Simulation summary

SCAN predicts that ordered BiSbS0.5Te2.5 [Cm] has a theoretical band gap E_g of 0.2 eV.

HSE06 gives the (010) facet of Nb3HfC2N2 [Cm] (7.7 Å film) a theoretical band gap E_g of 0.0 eV.

HSE06 gives SnGe3Se3Te [Cm] (remark: doubtful: the cells may differ in a second way, such as a distortion that only some of them made, so their differences needn't come from the stated change) a theoretical band gap E_g of 0.4 eV.

HSEsol predicts that CrCo5Al4 [P4/mmm] has a theoretical band gap E_g of 0.0 eV.

BEEF-vdW gives the (11-20) surface of Ru2PtAg [R3m] (4.1 Å film) a theoretical band gap E_g of 0.0 eV.

r2SCAN gives Sn2AgPdLa [P4/nmm] a theoretical band gap E_g of 0.0 eV.

When bulk Al (Fm-3m) is measured, the band gap is 0 eV (a metal, no gap). HSE06 predicts that the (001) surface of Al [P4132] (6.9 Å film) has a theoretical band gap E_g of 0.0 eV.

HSEsol predicts that the (100) surface of Sc2MnRh3 [Cmmm] (4.4 Å film) has a theoretical band gap E_g of 0.0 eV.

HSE03 predicts that the (11-20) facet of NbScC2 [P6_3/mmc] (8.0 Å film) has a theoretical band gap E_g of 0.0 eV.

HSE06 gives the (100) facet of ordered Ba0.5Sr0.5RuO3 [I-42m] (11.1 Å film) (remark: doubtful) a theoretical band gap E_g of 0.7 eV.

HSEsol predicts that MgBi2O4 [C2/m] has a theoretical band gap E_g of 3.2 eV.

PBEsol predicts that the (100) facet of Al3Ag [P4/nmm] (7.2 Å film) has a theoretical band gap E_g of 0.0 eV.

HSE06 predicts that ScGaIn4N6 [Pmm2] has a theoretical band gap E_g of 1.5 eV.

HSE06 predicts that cesium lead bromide [P4/mbm] has a theoretical band gap E_g of 2.5 eV.

HISS gives ordered In0.5Ga0.5S0.5Te0.5 [R3m] a theoretical band gap E_g of 1.7 eV.

r2SCAN+rVV10 gives the (010) facet of Na3SbCo2O6 [C2/m] (9.1 Å film) a theoretical band gap E_g of 1.3 eV.

r2SCAN predicts that Pd2Ge3 [Pnma] has a theoretical band gap E_g of 0.0 eV.

HSE06 predicts that a (100) thin film of TaLaGe (about 8 Å thick (on the ordered crystal's own axes), with Y for the outermost La) has a theoretical band gap E_g of 0.0 eV.

LDA gives the (10-10) facet of Zn6Zr2Sc [P6/mmm] (6.4 Å film) a theoretical band gap E_g of 0.0 eV.

HSE06 gives the (100) facet of Al3V4 [I4/mmm] (7.8 Å film) a theoretical band gap E_g of 0.0 eV.

HSE06 gives the (110) surface of TlCuZrSe3 [Cmcm] (7.4 Å film) a theoretical band gap E_g of 2.0 eV.

r2SCAN+SOC predicts that the (001) facet of GaPdSc [Pnma] (15.0 Å film) has a theoretical band gap E_g of 0.0 eV.

vdW-DF-cx predicts that a (110) thin film of Zr4NS (about 8 Å thick ({100} on the underlying tetragonal axes)) has a theoretical band gap E_g of 0.0 eV.

HSE06 predicts that the (10-10) facet of Ti3Zr3GeSi2 [P-62m] (18.2 Å film) has a theoretical band gap E_g of 0.0 eV.